First-principles data

Formula; System; Method; Remark; f-projected spin magnetization within the atom's PAW sphere [electrons]
baddeleyite (O2Zr); Si_Zr–Sr_Zr complex, charge -1, spin 1/2, about C1 symmetry, nucleus: Sr with 8 O at 2.27 to 3.05 Å, part of the defect, 4.59 Å from the atom with the most spin; HSE; this charge is never the stable one; 0.001